{"compound": "Pca2_1 HfO2 (001) slab in vacuum (6 cation layers)", "system": "polar axis c, with 1 × (3 O replaced by 2 N) on each face per 26 Å² cell, faces named by its polarization as cut", "method": "r²SCAN+rVV10", "remark": "not checked against measurements; the film left that phase as it relaxed, and what it became depends on the search", "average Bader charge per cation in cation layer 1 from the P+ surface [e]": 2.46, "average Bader charge per cation in cation layer 2 from the P+ surface [e]": 2.56, "average Bader charge per cation in cation layer 3 from the P+ surface [e]": 2.66, "average Bader charge per cation in cation layer 4 from the P+ surface [e]": 2.65, "average Bader charge per cation in cation layer 5 from the P+ surface [e]": 2.53, "average Bader charge per cation in cation layer 6 from the P+ surface [e]": 2.43}
{"compound": "free-standing (100) slab of tetragonal (P42/nmc) Hf0.5Zr0.5O2 with 12 cation layers", "system": "indexed with a = 3.6 Å, b = 3.6 Å, c = 5.2 Å, alternating Hf/Zr layers, no adsorbates", "method": "r²SCAN+rVV10", "remark": "not checked against measurements; it may have no barrier to the lower form; only metastable", "mean cation Bader charge Q_B in cation layer 1 from the higher-vacuum-level side [e]": 2.61, "mean cation Bader charge Q_B in cation layer 2 from the higher-vacuum-level side [e]": 2.65, "mean cation Bader charge Q_B in cation layer 3 from the higher-vacuum-level side [e]": 2.68, "mean cation Bader charge Q_B in cation layer 4 from the higher-vacuum-level side [e]": 2.68, "mean cation Bader charge Q_B in cation layer 5 from the higher-vacuum-level side [e]": 2.68, "mean cation Bader charge Q_B in cation layer 6 from the higher-vacuum-level side [e]": 2.68}
{"compound": "a free-standing (110) film of 8 cation layers cut from polar orthorhombic (Pca21) ZrO2", "system": "polar axis c, with 1 HCl taken up on each face per 37 Å² cell", "method": "r²SCAN+rVV10", "remark": "not checked against measurements", "layer-averaged cation Bader charge (cation layer 1 from the surface, mean of top and bottom) [e]": 2.64, "layer-averaged cation Bader charge (cation layer 2 from the surface, mean of top and bottom) [e]": 2.68, "layer-averaged cation Bader charge (cation layer 3 from the surface, mean of top and bottom) [e]": 2.68, "layer-averaged cation Bader charge (cation layer 4 from the surface, mean of top and bottom) [e]": 2.68}